First-principles data

formula; space group; case; method; remark; net spin magnetization integrated over the cell [μB]; largest local magnetic moment (spin contribution) [μB]
RbO3Cl; R3m; neutral missing rubidium atom (v_Rb), 35-atom cell; PBEsol+D3(BJ); -; 0.987; 0.048
cubic barium zirconium oxide; Pm-3m; nitrogen substitutional on oxygen (N_O), 8.33% N; vdW-DF2; -; 1; 0.724
SiSSe; P3m1; Sb substituting for Si, 1 in 9; MS2; doubtful; 0.482; 0.056
In3GaSe3S; P3m1; neutral gallium-on-sulfur antisite (Ga_S), 32-atom cell; PBE+D3(BJ); doubtful: the moment doesn't fit the electron count, so bands are partly filled on this k-mesh; 0.778; 0.104
GeSn5N8; F-43m; neutral N vacancy (next to 1 Ge and 3 Sn), 28-atom cell; PBE; doubtful; 0.435; 0.102
GaAl2N3; P3m1; neutral missing nitrogen atom (v_N) (site 3 of 6), 48-atom cell; PBE+D3(BJ); doubtful: the moment doesn't fit the electron count, so bands are partly filled on this k-mesh; 0.501; 0.141
WMoS2Te2; Pmn21; neutral missing sulfur atom (v_S) (site 2 of 2), 24-atom cell; PBE+D3(BJ); doubtful: the moment doesn't fit the electron count, so bands are partly filled on this k-mesh; 0.855; 0.187
magnesium metavanadate; C2/m; neutral magnesium-on-vanadium antisite (Mg_V), 27-atom cell; r2SCAN; -; 1; 0.416
monoclinic AlNbO4; C2/m; N substituting for O (site 2 of 4), 1 in 32; PW91; -; 1; 0.637
Mo2S3Te; P3m1; antimony substitutional on tellurium (Sb_Te), 1 in 4; PBE+D3(BJ); doubtful: the moment doesn't fit the electron count, so bands are partly filled on this k-mesh; 0.614; 0.083
MgSnO2; Pm; aluminum substitutional on tin (Al_Sn) (site 2 of 3), 1 in 6; rev-vdW-DF2; doubtful: the moment doesn't fit the electron count, so bands are partly filled on this k-mesh; 0.567; 0.095
TiSi3C4; R3m; neutral H interstitial, 32-atom cell; PBEsol; doubtful: the moment doesn't fit the electron count, so bands are partly filled on this k-mesh; 0.868; 0.123